Q: What does HSEsol give for AgIn3Sb2Te2 (space group P-4m2) (remark: without LO-TO splitting)?
A: The highest zone-center phonon is 189 cm-1.